Calculations on an ordered Cd₀.₈Hg₀.₂S₀.₆Te₀.₄(010) slab (Cm) (8.6 Å film) with HSE06 yield a calculated band gap of 2.20 eV.
Calculations on the (10-10) surface of MgScPd4Ga2 (R-3m) (5.1 Å film) with optPBE-vdW yield a work function of 4.13 eV.
Calculations on an Y₄SeS₂(101̄1) slab (R3̄m) (6.6 Å film) with BEEF-vdW (remark: doubtful: it includes the strain energy of another functional's geometry) yield a surface energy of 1.10 J/m².
With r²SCAN, we obtain for Cd6S5Se (Pmmm) a lattice constant a of 3.883 Å, a lattice constant b of 5.496 Å and a lattice constant c of 11.66 Å.
With PBEsol, we obtain for Fe2P-type Pt₂Ge an energy of formation of -0.38 eV per atom.
With MS-PBEl, we obtain for gallium substituting for aluminum (Ga_Al) in cubic antiperovskite La₃AlN (1 in 8) (remark: doubtful: it includes the strain energy of another functional's geometry) a substitution energy of -0.31 eV.
With HSE06, we obtain for a BaAu₃Si(112̄0) slab (R3m) (6.8 Å film) (remark: doubtful: the cells may differ in a second way, such as a distortion that only some of them made, so their differences needn't come from the stated change) a work function of 3.71 eV.
Calculations on chlorine substituting for sulfur (Cl_S) (site 2 of 7) in ordered W₀.₇₅Mo₀.₂₅S₁.₇₅Te₀.₂₅ (P3m1) (1 in 28) with HSE06+D3(BJ) yield a calculated gap between filled and empty levels of 0.000 eV and a largest spin moment on one atom of 0.423 μB.
With PBEsol, we obtain for a neutral palladium antisite on the iron site (Pd_Fe) in Fe₂RhPd (P4/mmm) (32-atom cell) a density of states within about 0.4 eV of the Fermi level of 0.891 states/eV per atom, a spin polarisation near the Fermi level of 1.10 %, a net spin moment of the cell of 2.874 μB and a largest spin moment on one atom of 2.944 μB.
With mTASK, we obtain for a neutral C interstitial in Ti2CSi (P63/mmc) (32-atom cell) a density of states within about 0.4 eV of the Fermi level of 0.303 states/eV per atom.
With HSE06, we obtain for boron substituting for carbon (B_C) in Ca₂NiAgC (P4/mmm) (1 in 6) a density of states within about 0.4 eV of the Fermi level of 0.301 states/eV per atom.
With PBEsol, we obtain for a neutral copper vacancy (V_Cu) in Mg₅CuZn₄ (P4/mmm) (40-atom cell) a density of states within about 0.4 eV of the Fermi level of 0.306 states/eV per atom.
Calculations on SrCaAg (I4mm) with r2SCAN+rVV10 yield a calculated band gap of 0.00 eV.
Calculations on a neutral cobalt vacancy (V_Co) in TiTaCo₂ (P4/mmm) (32-atom cell, from the pure elements) with HSE06 (remark: doubtful: it includes the strain energy of another functional's geometry) yield a defect formation energy of 1.33 eV.
With HSE06+D3, we obtain for a sheet of Na2H6PtO6 (P-3) (1 layer) an ionization potential of 6.11 eV.
With WC, we obtain for ordered Zr₀.₅Ti₀.₅GeO₄ (I4̄) a calculated band gap of 2.63 eV.
Calculations on a neutral arsenic self-interstitial (Asᵢ) in ordered GaAs₀.₂₅Sb₀.₇₅ (P4̄m2) (32-atom cell) with r2SCAN+SOC yield a calculated gap between filled and empty levels of 0.000 eV.
Calculations on a CoPt₂(110) slab (I4₁/amd) (4.0 Å film) with PBEsol yield a mean distance to the nearest neighbour of 2.515 Å, a distance between the film's outermost nuclei of 2.623 Å and a shortest distance between two atoms of 2.429 Å.
With TM, we obtain for cubic titanium trialuminide a density of states within about 0.4 eV of the Fermi level of 0.542 states/eV per atom.
Calculations on a magnesium boron nitride(110) slab (P4/mmm) (8.7 Å film) with optB88-vdW yield an electron affinity of 3.46 eV.
Calculations on a neutral lithium vacancy (V_Li) (next to 8 Li) in Li₃Tl (Fm3̄m) (32-atom cell) with r²SCAN yield a mean outward shift of the defect site's first shell of neighbours of -0.137 Å and a largest shift of a host atom of 0.137 Å.
Calculations on the (100) surface of BeZn2Te3 (Imm2) (10.4 Å film) with LDA yield an ionization potential of 5.43 eV.
With r²SCAN, we obtain for Ag2H2F5 (Immm) a density of states within about 0.2 eV of the Fermi level of 0.542 states/eV per atom.
Calculations on Zr₆AgIn (Pm3̄) with HLE17 yield a density of states within about 0.4 eV of the Fermi level of 1.101 states/eV per atom.